Calculated properties

According to rSCAN, rhombohedral ordered AlP0.2Sb0.8 (R3m) has a mean electron mass of 0.17 electron masses.
According to rSCAN, Ta3VN4O4 (Cm) (on the lattice of Ta3NbN4O4) (remark: doubtful) has a mean electron mass of 2.15 electron masses.
According to DFT (LDA), monoclinic GaIn3N6Sc2 (Cm) ((001) in-plane biaxial strain of +2.4%, no out-of-plane cell relaxation) has a mean electron mass of 0.16 electron masses.
According to DFT-PBE, trigonal MgS3Se3Zn5 (P3m1) has a mean electron mass of 0.14 electron masses.